Computed values

[r2SCAN meta-GGA] amorphous InGaZnO4 of low density (5.24 g/cm³), O atom (bonded to 1 Ga and 3 Zn; 3.41 Å from the defect) at an O vacancy (charge 0; the missing O was bonded to 2 Ga and 1 Zn; nearest metals Ga at 1.4 Å, Ga at 1.6 Å, Zn at 2.2 Å, Ga at 3.3 Å and In at 3.3 Å) (remark: not checked against measurements; a learned potential made the glass; with the core hole its sign may differ): O 1s BE shift (initial state only) vs. mean O BE of the defect-free film = 0.35 eV, defect-induced initial-state shift in the O 1s binding energy of the same atom = 0.11 eV
[r2SCAN meta-GGA] amorphous indium-zinc oxide (1:1 In:Zn), O atom (bonded to 3 In and 1 Zn; 3.39 Å from the defect) at interstitial H (charge -1; as a hydroxyl; nearest metals In at 2.6 Å, In at 2.6 Å, Zn at 2.7 Å, In at 2.7 Å and In at 2.9 Å) (remark: not checked against measurements; a learned potential made the glass; it may ionize in a larger cell; metals trap two of the electrons, and in HSE06 such forms are almost never as stable as charge +1; without the cell's charged background, about 0.2 eV higher per unit of positive charge; with the core hole its sign may differ): O 1s BE shift (initial state only) vs. mean O BE of the defect-free film = -0.01 eV, defect-induced initial-state shift in the O 1s binding energy of the same atom = -0.12 eV
[r2SCAN meta-GGA] amorphous In-Ga-Zn-O (In:Ga:Zn = 2:1:2), O atom (bonded to 1 In and 2 Zn; to 1 In, 1 Ga and 2 Zn without the defect; 2.02 Å from the defect) at an O vacancy (charge +2; the missing O was bonded to 3 In and 1 Zn; nearest metals In at 2.1 Å, Zn at 2.1 Å, In at 2.3 Å, In at 2.7 Å and In at 3.3 Å) (remark: not checked against measurements; a learned potential made the glass; without the cell's charged background, about 0.2 eV higher per unit of positive charge; with the core hole its sign may differ): O 1s BE shift (initial state only) vs. mean O BE of the defect-free film = 0.21 eV, defect-induced initial-state shift in the O 1s binding energy of the same atom = 0.09 eV
[r2SCAN meta-GGA] amorphous In-Ga-Zn-O (In:Ga:Zn = 1:3:2), O atom (bonded to 1 In, 1 Ga and 1 Zn; 1.83 Å from the defect) at interstitial H (charge -1; as a hydroxyl; nearest metals Ga at 2.5 Å, Zn at 2.5 Å, Ga at 2.6 Å, In at 3.0 Å and Zn at 3.4 Å) (remark: not checked against measurements; a learned potential made the glass; metals trap two of the electrons, and in HSE06 such forms are almost never as stable as charge +1; without the cell's charged background, about 0.2 eV higher per unit of positive charge; with the core hole its sign may differ): O 1s BE shift (initial state only) vs. mean O BE of the defect-free film = -0.01 eV, defect-induced initial-state shift in the O 1s binding energy of the same atom = 0.15 eV
[r2SCAN meta-GGA] amorphous indium-gallium oxide (1:5 In:Ga), O atom (bonded to 3 Ga; 2.95 Å from the defect) at an O vacancy holding two H (charge 0; as two H on metals; the missing O was bonded to 3 Ga; nearest metals Ga at 2.0 Å, Ga at 2.0 Å, Ga at 2.5 Å, Ga at 3.2 Å and Ga at 3.6 Å) (remark: not checked against measurements; a learned potential made the glass; with the core hole its sign may differ): O 1s BE shift (initial state only) vs. mean O BE of the defect-free film = -0.14 eV, defect-induced initial-state shift in the O 1s binding energy of the same atom = -0.13 eV